Simulation summary

According to DFT (r2SCAN), arsenic-doped silicon (Fd-3m) with a substitutional dopant concentration of 7.7×10²⁰ cm⁻³ (1.56 at.%) (neutral dopants on a regular lattice, r2SCAN cell of the dopant-free crystal, SOC off) (remark: not checked against measurements) has a Fermi level relative to the conduction band minimum of 0.224 eV. According to TASK on r²SCAN geometries, InGaZnO4 (R3m) with Ti on 6.25% of the Ga sites (7.7×10²⁰ cm⁻³) (crystal with Ga and Zn in separate layers, periodic array of neutral dopants, at the undoped r2SCAN lattice, no spin-orbit coupling) (remark: not checked against measurements; the band is ill-defined, so it's taken as rigid; dopant states pin the Fermi level, so the carrier count is an estimate) has a Fermi level relative to the conduction band minimum of 0.857 eV.